Calculated properties

PtTiGeSi [P4mm, no. 99]
functional: HSE
single-crystal elastic constant C13: 127.0 GPa
single-crystal elastic constant C33: 304.8 GPa
single-crystal elastic constant C44: 71.59 GPa
ν (Hill average): 0.340